DFT results

DFT (r2SCAN) gives V_Ag⁰ in LaAg2Al3 (P6/mmm) (36-site supercell) a mean radial displacement of the defect's first coordination shell (positive outward) of -0.063 Å and a displacement d_max of the most displaced host atom of 0.089 Å. DFT (r2SCAN) gives V_Ti⁰ in TiPd9Al2 (P4/mmm) (48-site supercell) a mean radial displacement of the defect's first coordination shell (positive outward) of 0.011 Å and a displacement d_max of the most displaced host atom of 0.348 Å. DFT (r2SCAN) gives a neutral Fr vacancy (4-fold site) in Fr4IrO4 (C2/m) (36-atom cell) (remark: not the ground state) a mean radial displacement of the defect's first coordination shell (positive outward) of 0.152 Å and a displacement d_max of the most displaced host atom of 0.327 Å. DFT (r2SCAN) gives Cu_Al⁰ in Cu7Al (Fm-3m) (32-site supercell) a mean radial displacement of the defect's first coordination shell (positive outward) of -0.013 Å and a displacement d_max of the most displaced host atom of 0.013 Å. DFT (r2SCAN) gives V_H⁰ in AgF2H (R-3m) (32-site supercell) a mean radial displacement of the defect's first coordination shell (positive outward) of 0.478 Å and a displacement d_max of the most displaced host atom of 0.478 Å. DFT (r2SCAN) gives Vac_V⁰ in VCr3 (Cmcm) (32-site supercell) a mean radial displacement of the defect's first coordination shell (positive outward) of -0.047 Å and a displacement d_max of the most displaced host atom of 0.056 Å. DFT (r2SCAN) gives a neutral W vacancy in WSiC2 (R3m) (28-atom cell) a mean radial displacement of the defect's first coordination shell (positive outward) of 0.055 Å and a displacement d_max of the most displaced host atom of 0.142 Å. r²SCAN+rVV10 predicts that Co_Te⁰ in CoTeBr (C2/m) (36-site supercell) (remark: doubtful) has a mean radial displacement of the defect's first coordination shell (positive outward) of -0.100 Å and a displacement d_max of the most displaced host atom of 0.155 Å. DFT (r2SCAN) predicts that V_Li⁰ in LiGaMn2O6 (R3) (40-site supercell) has a mean radial displacement of the defect's first coordination shell (positive outward) of 0.044 Å and a displacement d_max of the most displaced host atom of 0.053 Å. DFT (r2SCAN) gives a neutral Y vacancy in LaYOs4 (F-43m) (48-atom cell) a mean radial displacement of the defect's first coordination shell (positive outward) of 0.007 Å and a displacement d_max of the most displaced host atom of 0.382 Å. DFT (r2SCAN) gives V_Zn⁰ (site 2 of 2) in ordered Cd0.4Hg0.2Zn0.4S (Cm) (30-site supercell) a mean radial displacement of the defect's first coordination shell (positive outward) of 0.002 Å and a displacement d_max of the most displaced host atom of 0.111 Å. DFT (r2SCAN) predicts that a neutral V-on-Ni antisite (next to 12 Ni) in VNi7 (Fm-3m) (32-atom cell) has a mean radial displacement of the defect's first coordination shell (positive outward) of -0.006 Å and a displacement d_max of the most displaced host atom of 0.006 Å. DFT (r2SCAN) predicts that V_B⁰ in TiMoB4 (P6/mmm) (24-site supercell) has a mean radial displacement of the defect's first coordination shell (positive outward) of -0.016 Å and a displacement d_max of the most displaced host atom of 0.077 Å. rVV10 predicts that a neutral V vacancy in PdV2S2Se4 (C2/m) (27-atom cell) has a mean radial displacement of the defect's first coordination shell (positive outward) of 0.069 Å and a displacement d_max of the most displaced host atom of 0.826 Å. DFT (r2SCAN) predicts that a neutral Mg vacancy (next to 10 Mg and 2 Nb) in Mg14NbBi (P-6m2) (48-atom cell) has a mean radial displacement of the defect's first coordination shell (positive outward) of -0.035 Å and a displacement d_max of the most displaced host atom of 0.168 Å. DFT (r2SCAN) predicts that V_Sr⁰ (next to 5 Ga and 3 Ir) in Sr2IrGa2 (C2/m) (30-site supercell) has a mean radial displacement of the defect's first coordination shell (positive outward) of 0.005 Å and a displacement d_max of the most displaced host atom of 0.509 Å. DFT (r2SCAN) gives a neutral Ge vacancy in CaZnGe (P63/mmc) (24-atom cell) a mean radial displacement of the defect's first coordination shell (positive outward) of -0.055 Å and a displacement d_max of the most displaced host atom of 0.055 Å. DFT (r2SCAN) gives V_Ta⁰ (site 1 of 2) in Zr2Ta3C5 (I4/mmm) (50-site supercell) a mean radial displacement of the defect's first coordination shell (positive outward) of 0.093 Å and a displacement d_max of the most displaced host atom of 0.195 Å. DFT (r2SCAN) predicts that a neutral In vacancy (site 1 of 6) in In6P4AsSb (P3m1) (36-atom cell) has a mean radial displacement of the defect's first coordination shell (positive outward) of -0.070 Å and a displacement d_max of the most displaced host atom of 0.248 Å. DFT (r2SCAN) predicts that a neutral Co-on-Zr antisite in Zr2IrCo (R-3m) (32-atom cell) has a mean radial displacement of the defect's first coordination shell (positive outward) of 0.049 Å and a displacement d_max of the most displaced host atom of 0.149 Å. r²SCAN+D3(BJ) gives a neutral Te vacancy (site 2 of 4) in InSbSTe2 (P1) (30-atom cell) a mean radial displacement of the defect's first coordination shell (positive outward) of -0.123 Å and a displacement d_max of the most displaced host atom of 1.235 Å. DFT (r2SCAN) predicts that a neutral Au vacancy (site 2 of 3) in HfAu5 (C2/m) (36-atom cell) has a mean radial displacement of the defect's first coordination shell (positive outward) of -0.070 Å and a displacement d_max of the most displaced host atom of 0.143 Å. DFT (r2SCAN) gives V_Mg⁰ (site 2 of 2) in Mg3La4 (Cmmm) (28-site supercell) a mean radial displacement of the defect's first coordination shell (positive outward) of 0.019 Å and a displacement d_max of the most displaced host atom of 0.215 Å. DFT (r2SCAN) gives V_In⁰ in Y6In2O (Fm-3m) (36-site supercell) a mean radial displacement of the defect's first coordination shell (positive outward) of 0.040 Å and a displacement d_max of the most displaced host atom of 0.043 Å.